Formula; Case; Theory; Hirshfeld charge on the Y atom [e]; Hirshfeld charge on each Cl atom [e]; Hirshfeld charge on the pyridine ligand [e]; Hirshfeld spin population on the Y atom; Hirshfeld spin population on each Cl atom; Hirshfeld spin population on the pyridine ligand
gaseous YCl3(py)⁻; doublet, anion of: trichloro(pyridine)yttrium; ωB97X-D3(BJ); 0.59; -0.37; -0.47; 0.05; 0.00; 0.94